TiBr$_4$ on aluminum-terminated γ-TiAl(110) with a pre-existing hydrogen coverage of 8.8 atoms per nm², in-plane cell area 1.37 nm²
functional: optB88-vdW//rev-vdW-DF2
remark: the same calculation in rev-vdW-DF2 missed its lab check on clean surfaces
surface binding energy of the adsorbate, E$_b$ (negative if bound): -2.57 eV
ΔE$_{ads}$ relative to the clean surface (positive = weaker adsorption): -0.16 eV

hexagonal La2O3 in P-3m1, Al on La's site next to interstitial O, charge +1, spin 1/2, about C1 symmetry, nucleus: O with 1 Al at 1.83 Å and 3 La at 2.49 to 2.58 Å, 2.4 Å from the atom with the most spin
functional: DD-PBE0 on HSE06 geometries
¹⁷O Fermi contact term: -22.8 MHz
anisotropic ¹⁷O hyperfine coupling constant b (A∥ = a + 2b): -18.7 MHz
¹⁷O quadrupole coupling constant: -1.49 MHz
∫(ρ↑ − ρ↓) dV over the atom's Voronoi cell: 0.110 electrons

hydroxylated monoclinic HfO2(-111), with 2.3 terminal OH and 2.3 bridging OH per nm², surface Hf atom (bonded to 7 O; 1.5 Å below the adsorbate-free surface's top heavy atom) beside intact adsorbed Ti(OMe)4, coverage 0.76 per nm²
functional: r2SCAN+rVV10
remark: a bond of the surface opens
shortest Hf-O bond distance: 2.03 Å
longest Hf–O bond: 2.24 Å

clean Si(100)-p(2×2) surface with asymmetric dimers, Si atom (in C8H21N2Si; bonded to H and 2 N, and to Si of the surface) of reacted SiH2(NHtBu)2 (split into C8H21N2Si (on Si) and H (on Si)), at a coverage of 0.42/nm²
functional: PBEsol ΔSCF on r2SCAN+rVV10 geometries
remark: its lab check passed, but had no case like this; other products may be lower
E$_B$(Si 2p3/2) (adsorbate-free surface E$_{vac}$ = 0, calibrated to one experimental line): 106.08 eV
Si 2p3/2 BE shift from the substrate signal: 1.74 eV

a-SiOCN (11 at.% H, Si$_{40}$O$_{40}$N$_{18}$C$_{10}$H$_{14}$ supercell), reaction Si-O + HCl → Si-Cl + H-O of one molecule with one Si-O bond, mean from a sample of 3 typical bonds
functional: r2SCAN+rVV10
remark: this method missed its lab check on reaction energies; the glass is a bond-switching model; many such bonds gave no path; at some sites the attacked bond doesn't fully break
ΔE$_r$ with respect to the isolated gas molecule and the empty glass host (exothermic if < 0): 1.66 eV

zinc-blende GaAs in F-43m, S on As's site next to Si on As's site, in its lowest form at each charge
functional: HSE06 hybrid DFT
formation energy relative to the unstrained crystal at -1.5% hydrostatic volume strain, defect charge 0: -27 meV
formation energy relative to the unstrained crystal at +1.5% hydrostatic volume strain, defect charge 0: 24 meV
ΔE$_f$ at -2% biaxial strain in the (001) plane, lowest-energy defect orientation, q = 0: -55 meV
ΔE$_f$ at +2% biaxial strain in the (001) plane, lowest-energy defect orientation, q = 0: 28 meV
E$_{form}$(ε = -1%) − E$_{form}$(ε = 0), uniaxial σ ∥ [110], q = 0, lowest-energy orientation: -13 meV
E$_{form}$(ε = +1%) − E$_{form}$(ε = 0), uniaxial σ ∥ [110], q = 0, lowest-energy orientation: 6 meV

β-trisilicon tetranitride in P6$_3$/m, No. 176, Al$_{Si}$-Si$_{N}$, charge +1, spin 1/2, on the N site with 3 Si at a mean 1.73 Å, about C1 symmetry, nucleus: Si with 4 N at 1.71 to 1.76 Å, 4.13 Å from the atom with the most spin
functional: PBEsol on HSE06 geometries
remark: this charge is never the stable one; the isotropic part lacks core polarization
²⁹Si isotropic hf coupling (A$_{xx}$ + A$_{yy}$ + A$_{zz}$)/3: -16.1 MHz
silicon-29 dipolar hyperfine coupling constant (A∥ − A$_{iso}$)/2: -1.60 MHz

C-type scandium(III) oxide, P interstitial migration, path: the lowest for long-range travel, charge -1
functional: HSE06 hybrid DFT
remark: not checked against measurements
migration energy: 1.22 eV

amorphous Ta36Ti24N40, melt-quenched
functional: LDA on PBEsol geometries
remark: one sample is partly crystalline; a learned potential made the glass
electronic density of states at the Fermi energy: 0.47 states/(eV atom)

alpha-aluminium oxide in R$\bar{3}$c, No. 167, Hf$_{Al}$-V$_{O}$, charge -2, spin 1/2, about C1 symmetry, nucleus: O with 4 Al at 1.86 to 2.03 Å, 3.39 Å from the atom with the most spin
functional: DD-PBE0 on HSE06 geometries
¹⁷O Fermi contact term: -47.7 MHz
anisotropic ¹⁷O hyperfine coupling constant b (A∥ = a + 2b): -4.86 MHz
¹⁷O quadrupole coupling constant: 1.95 MHz
∫(ρ↑ − ρ↓) dV over the atom's Voronoi cell: 0.038 electrons

bilayer of GaSe-type Ga2SeTe (Se-Ga-Ga-Te from the bottom) on SnSe2 midway between AbC AccA and AbC BaaB stacking, atomic planes listed from the bottom, A/B/C for anions, layers strained to share one in-plane unit cell
functional: rev-vdW-DF2
remark: not checked against measurements; rough, as the gap is nearly or fully closed
potential step ΔV (upper minus lower vacuum): 517.5 mV

O-doped layered hexagonal AlN, held flat, with O on 6.25% of anion sites and 2.08% of cation sites vacant for compensation, clamped to the wurtzite phase's (0001) plane at -2% biaxial strain, Al47N45O3 cell
functional: DFT-LDA
remark: not checked against measurements
lattice parameter a: 3.028 Å
c lattice parameter: 4.442 Å

glassy GeSe, reaction Ge-Se + HF → Ge-F + H-Se of one molecule with one Ge-Se bond, single representative bond, d(Ge–Se) = 2.37 Å, ∠Ge–Se–Ge = 107°, attacked Ge bonded to 2 Se + 2 Ge, leaving Se to 2 Ge
functional: r2SCAN+rVV10
remark: not checked against measurements; a learned potential made the glass; other bonds change too
energy of the pre-reaction complex relative to the gas-phase molecule and the bare glass: 0.27 eV

three-coordinated Si bonded to one Ge, one O and one Si near the interface of HfO$_2$/SiO$_2$ on Si$_{0.5}$Ge$_{0.5}$(001) biaxially strained to Si, 0.4 Å into the Si0.5Ge0.5 from interface 4, the lower (001) face of Si0.5Ge0.5 against SiO2, total charge 0, reaction: Si-H + H2O → Si-OH + H2
functional: HISS
remark: one path at one site in one model; not checked against measurements
TS energy vs. isolated neutral passivated site + H$_2$O(g): 1.29 eV

amorphous Al2O3 on amorphous SiO2, O atom (bonded to 3 Al at 1.74 to 1.84 Å; 2.1 Å from the defect's centre; 1.8 Å into the amorphous Al2O3 from the interface) at an O vacancy (charge 0; 0.5 Å into the amorphous Al2O3 from the interface) in a stack
functional: HSE06 ΔSCF
remark: atoms' shifts narrowly missed their lab check; one small model of the interface
E$_B$(O 1s, with defect) − E$_B$(O 1s, same atom without defect): -0.36 eV

gas-phase ion-pair formation e⁻ + InF3(NHMe2) → InF3⁻ + HNMe2⁺ + e⁻
functional: CCSD(T)//ωB97X-D3(BJ)
remark: not checked against measurements
thermodynamic energy threshold E$_{thr}$ at 0 K: 7.56 eV

hydroxylated (101) face of α-cristobalite (SiO$_2$) bearing 4.9 Q³ silanols per nm², etch step (*O)3SiBr + HCl(g) → (*O)2SiBrCl + *OH (HCl breaking the Si-O back bond), simulation cell of 1.63 nm²
functional: HSE06-D3(BJ)//r2SCAN+rVV10 with a CCSD(T) cluster correction
remark: not checked against measurements
adsorption energy E$_{ads}$ before reaction (negative = exothermic): -0.47 eV

gas-phase dissociative electron attachment e⁻ + As(NEtMe)2(OH) → As(NEtMe)(OH)⁻ + NEtMe
functional: PBE0-D3(BJ)//ωB97X-D3(BJ)
remark: not checked against measurements
thermodynamic energy threshold E$_{thr}$ at 0 K: 1.65 eV

γ-InSe (R3m) with Cd on 6.25% of the In sites (1.1×10²¹ cm⁻³), bulk layered crystal, periodic array of neutral dopants, site beside 3 Se and 1 In (in its layer's lower half, along z), at the undoped r2SCAN+rVV10 lattice, site symmetry 3m, no spin-orbit coupling
functional: TASK on r2SCAN+rVV10 geometries
remark: the same calculation in HSE06 missed its lab check; another form is close in energy, and other methods may prefer it
increase in the optical gap ΔE$_g$,opt: 0.604 eV

gas-phase dissociative ionization e⁻ + TaCl4(OMe) → TaCl4 + OCH3⁺ (rearranged) + 2 e⁻
functional: CCSD(T)//ωB97X-D3(BJ)
remark: not checked against measurements
thermodynamic energy threshold E$_{thr}$ at 0 K: 11.32 eV

SiH$_3$CH$_3$* → SiH$_2$CH$_3$* + H* over RuSi(110) in the CsCl structure type, Ru/Si-terminated, carrying 3.1 PF$_3$/nm², in-plane cell area 0.97 nm²
functional: optB88-vdW//rev-vdW-DF2
remark: the same calculation in rev-vdW-DF2 missed its lab check on clean surfaces' barriers
reverse barrier referenced to the products adsorbed separately: 0.46 eV
transition-state energy relative to the gas-phase reactant: -0.92 eV
change in transition-state energy from the clean surface, with both energies relative to the gas: 0.19 eV

Ta$_4$N$_3$ in I4/mmm, No. 139, Sn interstitial migration, vacancy-ordered B1 superstructure
functional: PBEsol on r2SCAN geometries
remark: not checked against measurements; a lower path may be missing
E$_m$ in the (001) plane: 4.01 eV
E$_m$ (3D), upper bound: 5.65 eV
formation energy of the highest transition state for Sn migration, referenced to bulk Sn: 12.34 eV

wurtzite AlN with zirconium substituted on 6.25% of cation sites and a compensating cation-vacancy concentration of 2.08% of cation sites, (0001) layer under equibiaxial strain of +1%, one Al$_{44}$Zr$_3$N$_{48}$ special quasi-random cell, domain-wall-free polarity inversion through the h-BN-like layered structure
functional: DFT (PBEsol)
remark: not checked against measurements
ferroelectric switching barrier: 228.5 meV per formula unit
energy of the polarization-reversed state with respect to the starting state, for a fixed dopant arrangement: 0.1 meV per formula unit
P$_s$ = ΔP/2 along the c axis: 118.8 μC/cm2

amorphous multicomponent oxide with In, Ga and Zn cations in a mole ratio of 5:1:3, Zn atom (neighbours O at 1.98, 2.02 and 2.04 Å; H at 1.70 Å; nearest metal Zn at 2.92 Å; 1.7 Å from the defect) at an O vacancy holding one H (charge +1; as H on metal; the missing O was bonded to 2 In and 2 Zn; nearest metals In at 1.9 Å, Zn at 2.0 Å, Zn at 2.4 Å, In at 2.6 Å and Ga at 3.5 Å)
functional: LAK on r2SCAN geometries
remark: such values missed their lab check; a learned potential made the glass
QCC C_Q for Zn-67: -14.3 MHz
EFG asymmetry parameter η: 0.52